With harmonic transition-state theory on optB88-vdW//rev-vdW-DF2, we obtain for the reaction Mo(N(CH3)2)4* → Mo(N(CH3)2)3* + N(CH3)2* on Mo(111) (remark: the same calculation in rev-vdW-DF2 missed its lab check on barriers) a lg(k<sub>fwd</sub>/s⁻¹) at 200 °C of 12.5, a lg(k<sub>fwd</sub>/s⁻¹) at 300 °C of 12.6, a lg(k<sub>fwd</sub>/s⁻¹) at 400 °C of 12.6, a common logarithm of the rate constant of the back reaction in s⁻¹ per site, at 300 °C and unit coverages of -15.0 and a common logarithm of the reaction probability per molecule striking the surface from the gas at 300 °C of 0.0. With harmonic transition-state theory on rev-vdW-DF2, we obtain for H loss from NH<sub>2</sub>* to give NH* and H* on Si-terminated C49-TiSi<sub>2</sub>(021) (a axis shortest, b axis longest) (remark: this method missed its lab check on barriers) a lg(k<sub>fwd</sub>/s⁻¹) at 200 °C of 2.3, a lg(k<sub>fwd</sub>/s⁻¹) at 300 °C of 4.2, a lg(k<sub>fwd</sub>/s⁻¹) at 400 °C of 5.5 and a common logarithm of the rate constant of the back reaction in s⁻¹ per site, at 300 °C and unit coverages of 4.0. Calculations on bond scission in MoO(NH)Cl<sub>2</sub>* to give MoOCl<sub>2</sub>* and NH* on a β-Mo<sub>2</sub>N(001) slab terminated by Mo and N atoms with harmonic transition-state theory on RPBE//rev-vdW-DF2 yield a lg(k<sub>fwd</sub>/s⁻¹) at 200 °C of -2.8, a lg(k<sub>fwd</sub>/s⁻¹) at 300 °C of 0.0, a lg(k<sub>fwd</sub>/s⁻¹) at 400 °C of 1.9 and a common logarithm of the rate constant of the back reaction in s⁻¹ per site, at 300 °C and unit coverages of 3.9. With harmonic transition-state theory on optB88-vdW//rev-vdW-DF2, we obtain for *AlHCl → *AlCl + *H over Rh(111) (remark: the same calculation in rev-vdW-DF2 missed its lab check on barriers; a bond is so stretched that an adsorbate may be little more than its pieces) a lg(k<sub>fwd</sub>/s⁻¹) at 200 °C of 13.0, a lg(k<sub>fwd</sub>/s⁻¹) at 300 °C of 13.1 and a lg(k<sub>fwd</sub>/s⁻¹) at 400 °C of 13.1.